First-principles data

compound	theory	remark	thermochemical threshold energy at 0 K [eV]
the gas-phase dissociative ionization e⁻ + MoCp2Br2 → MoCp2Br + Br⁺ + 2 e⁻	PBE0-D3(BJ)//ωB97X-D3(BJ)	not checked against measurements	14.13
gas-phase electron-impact dissociative ionization Te(OH) + e⁻ → OH⁺ + Te + 2e⁻	r2SCAN-D4//ωB97X-D3(BJ)	not checked against measurements	15.60